Simulation summary

| Formula | Functional | Triplet above the ground state [eV] |
|---|---|---|
| hBN with C on B(0,0) B(1,1) N(0,0) and Be on B(1,0) at (+3, +3)% strain | ΔSCF with r²SCAN | 2.76 |